First-principles data

aqueous cleavage of the Hf-O bond in Hf(OH)3-OZr(OH)3 (cluster model of doped or mixed HfO2) by H2O2 with its O-O bond intact, 3 extra explicit H2O, [etchant] = 1 M, incoming ligand coordinates to the metal first | r2SCAN-D4/SMD//B3LYP-D4 (remark: this method missed its lab check; the metal has fewer neighbors than in many solids, so may react far more easily than its film; the metal may hold too few waters; ωB97M-V's barriers on metals are below measured ones; forms with a further bridge, which can be much lower, were left out) | log10 of the reaction rate per bond in 1/s from the Eyring equation at 25 °C with 1 M etchant: 4.2
Si–Si oxidation by ClO⁻(aq) in silicon modeled as the Si(SiH3)2F-SiH3 cluster, extra explicit H2O: 3, etchant: 1 mol/L, reaction type: multistep oxidation | PBE0-D3(BJ)/SMD//B3LYP-D4 (remark: this method missed its lab check; the change with temperature is unreliable; rough, as its top isn't a saddle; only the oxidant's O transfer was searched, and its Cl transfer may be much faster) | log10 of the reaction rate per bond in 1/s from the Eyring equation at 80 °C with 1 M etchant: 5.4
the aqueous cleavage of the Si-O bond of Si(CH3)(OH)2-OH (a cluster model of a low-k organosilicate) by OH⁻, 3 further explicit waters, etchant at 1 mol/L, associative path | r2SCAN-D4/SMD//B3LYP-D4 (remark: this method missed its lab check; the change with temperature is unreliable) | log10 of the reaction rate per bond in 1/s from the Eyring equation at 80 °C with 1 M etchant: 4.4
aqueous-phase Si–O bond scission by H3PO4 + H3O⁺ in the SiO2 model cluster SiF3-OSiH3, 3 more waters included explicitly, 1 mol dm⁻³ etchant with its components already associated, proceeds associatively | r2SCAN-D4/SMD//B3LYP-D4 (remark: this method missed its lab check; the change with temperature is unreliable; rough, as its top isn't a saddle) | log10 k (Eyring, per bond, k in s⁻¹, 80 °C, 1 M preassociated etchant): 2.9 | log10 k (Eyring, per bond, k in s⁻¹, 160 °C, 1 M preassociated etchant): 2.9
the aqueous cleavage of the Si-N bond of Si(CH3)3-NHSiH3 (a cluster model of SiCN) by HF2⁻ with NH4⁺, 3 further explicit waters, etchant at 1 mol/L, its parts already together, direct path with no adduct | PBE0-D3(BJ)/SMD//B3LYP-D4 (remark: this method missed its lab check; the change with temperature is unreliable; ωB97M-V's Si-N barriers are far below those from measured etch rates) | log10 k (Eyring, per bond, k in s⁻¹, 80 °C, 1 M preassociated etchant): 1.5
the aqueous cleavage of the Si-O bond of SiF3-OSiH3 (a cluster model of SiO2) by F⁻, 3 further explicit waters, etchant at 1 mol/L, associative path | r2SCAN-D4/SMD//B3LYP-D4 (remark: this method missed its lab check; the change with temperature is unreliable) | log10 of the reaction rate per bond in 1/s from the Eyring equation at 80 °C with 1 M etchant: 7.8
aqueous oxidation of the Si-Si bond of SiF3-SiH2CH3 (a cluster model of carbon-doped silicon) by H2O2, extra explicit H2O: 3, etchant: 1 mol/L, reaction type: multistep oxidation | ωB97M-V/C-PCM//B3LYP-D4 (remark: this method missed its lab check; the change with temperature is unreliable) | log10 of the reaction rate per bond in 1/s from the Eyring equation at 80 °C with 1 M etchant: -1.1
SiH3-SiH3 + F⁻ in water, Si-Si bond cleavage (cluster model of silicon), with 2 extra explicit water molecules and 1 M etchant, via an associative route | r2SCAN-D4/SMD//B3LYP-D4 (remark: this method missed its lab check; the change with temperature is unreliable; rough, as its top isn't a saddle) | log10 of the reaction rate per bond in 1/s from the Eyring equation at 80 °C with 1 M etchant: 0.0
NH3-promoted aqueous-phase hydrolysis of the In-O linkage in the In(OH)2(H2O)-OIn(OH)2(H2O) cluster representing In2O3, 3 additional explicit water molecules, 1 M etchant, hydrolysis | LC-ωPBE-D3(BJ)/SMD//B3LYP-D4 (remark: this method missed its lab check; the change with temperature is unreliable; rough, as its top isn't a saddle; the metal has fewer neighbors than in many solids, so may react far more easily than its film; the metal may hold too few waters; ωB97M-V's barriers on metals are below measured ones; forms with a further bridge, which can be much lower, were left out) | log10 of the reaction rate per bond in 1/s from the Eyring equation at 80 °C with 1 M etchant: 8.0
reaction of H3O⁺(aq) with the SiO2 model cluster Si(OH)F2-OSiH3 that hydrolyzes the Si–O bond, with 2 extra explicit water molecules and 1 M etchant, via an associative route | r2SCAN-D4/SMD//B3LYP-D4 (remark: this method missed its lab check; the change with temperature is unreliable; probably too high, as the hydronium must stay beside the bond) | log10 of the reaction rate per bond in 1/s from the Eyring equation at 80 °C with 1 M etchant: 0.9 | log10 of the reaction rate per bond in 1/s from the Eyring equation at 160 °C with 1 M etchant: 1.4
hydrolytic Si-O cleavage of SiF3-OB(OH)2 (a cluster representing borosilicate glass) by aqueous acid (H3O⁺), with 3 extra explicit water molecules and 1 M etchant, via an associative route | ωB97M-V/C-PCM//B3LYP-D4 (remark: this method missed its lab check; probably too high, as the hydronium must stay beside the bond) | log10 of the reaction rate per bond in 1/s from the Eyring equation at 25 °C with 1 M etchant: -1.1
the aqueous oxidation of the Si-H bond of SiH(GeH3)2-H (a cluster model of SiGe) by H2O2 with NH3, 3 further explicit waters, etchant at 1 mol/L, its parts already together, multistep oxidation | r2SCAN-D4/SMD//B3LYP-D4 (remark: this method missed its lab check; the change with temperature is unreliable) | log10 k (Eyring, per bond, k in s⁻¹, 80 °C, 1 M preassociated etchant): 1.5